DFT results

r2SCAN gives TaMoN in P4/nmm, tetragonal a L* value of 79, a colour parameter a* of 2, a CIE b* of 10 and a CIELAB chroma C* of 10. r2SCAN gives La2Pd2SiAs in P-6m2, hexagonal a L* value of 66, a colour parameter a* of 12, a CIE b* of -1 and a CIELAB chroma C* of 12. r2SCAN gives Cr3Co5 in Cmmm, orthorhombic a L* value of 82, a colour parameter a* of 1, a CIE b* of -2 and a CIELAB chroma C* of 3. r2SCAN gives Ca2PdAu in Fm-3m a L* value of 85, a colour parameter a* of 3, a CIE b* of 14 and a CIELAB chroma C* of 14. r2SCAN gives Ta2Nb5Ir in I4/mmm, tetragonal a L* value of 83, a colour parameter a* of 1, a CIE b* of 3 and a CIELAB chroma C* of 4. r2SCAN gives Ba3Rh2Sn4 in C2/m, monoclinic a L* value of 72, a colour parameter a* of 1, a CIE b* of 4 and a CIELAB chroma C* of 4. r²SCAN+rVV10 predicts that PdI2Br in Pmmn, orthorhombic has a L* value of 73, a colour parameter a* of 5, a CIE b* of 11 and a CIELAB chroma C* of 12. r²SCAN+rVV10 gives Bi-II a L* value of 91, a colour parameter a* of -1, a CIE b* of 3 and a CIELAB chroma C* of 3. r2SCAN gives WIr8 in I4/mmm, tetragonal a L* value of 87, a colour parameter a* of -1, a CIE b* of 0.00 and a CIELAB chroma C* of 1. r2SCAN gives BaNi4Sb12 in Im-3, cubic a L* value of 81, a colour parameter a* of -1, a CIE b* of 1 and a CIELAB chroma C* of 1. r2SCAN predicts that Hf2VMn3 in R-3m, rhombohedral has a L* value of 79, a colour parameter a* of -1, a CIE b* of -1 and a CIELAB chroma C* of 1. r2SCAN predicts that Au4Ga2Sn5 in C2/m, monoclinic has a L* value of 92, a colour parameter a* of 1, a CIE b* of 1 and a CIELAB chroma C* of 1. r2SCAN gives ScMgB in P-3m1, trigonal a L* value of 88, a colour parameter a* of -6, a CIE b* of 10 and a CIELAB chroma C* of 12. r2SCAN gives Sc4Pd2Cu in R-3m, rhombohedral a L* value of 72, a colour parameter a* of 1, a CIE b* of 21 and a CIELAB chroma C* of 21. r2SCAN predicts that SmFeB4 in Pbam has a L* value of 72, a colour parameter a* of 2, a CIE b* of 5 and a CIELAB chroma C* of 5. r2SCAN gives La5PdAg4 in P4/mmm a L* value of 76, a colour parameter a* of -11, a CIE b* of 5 and a CIELAB chroma C* of 12.